1. Nb2Sr6O11 in P1: r2SCAN+SOC magnitude of the valence-band spin splitting 0.00 meV, spin-orbit-induced spin splitting in the conduction band 0.00 meV
2. Ga3MgY in I-4m2: r²SCAN DOS(EF) 0.48 per eV per atom
3. Ca3Cu2Sb3 in Cmcm: r²SCAN Bader partial charge averaged over Ca sites 1.39 e, Bader partial charge averaged over Cu sites -0.28 e, Bader partial charge averaged over Sb sites -1.20 e
4. MoK2As2O9 in P21/c: r²SCAN C46 -2.2 GPa